First-principles data

Calculations on a V_Zn–H complex near the a-HfO2/a-InGaZn4O7 interface (2.2 Å into the a-InGaZn4O7 from interface 1) with hybrid DFT (HSE06) (remark: one site in one model; a metastable level; the passivant doesn't stay bonded at the defect; the defect moves or rebonds away from this site; includes a wider rearrangement of the stack; its depth differs with its charge; this method missed its lab check) yield a transition level above valence band of amorphous InGaZn4O7 (+1/-1) of 1.26 eV.
Calculations on hydrogen interstitial near the heterointerface of an amorphous Al2O3 film on amorphous InGaZn4O7 (within amorphous InGaZn4O7, 1.2 Å off interface 1, attached to 1 O in charge state q = +1, to 1 In in charge state q = -1) with HISS (remark: one site in one model; one charge is only metastable; its depth differs with its charge; the same calculation in HSE06 missed its lab check) yield a transition level above valence band of amorphous InGaZn4O7 (+1/0) of 5.72 eV.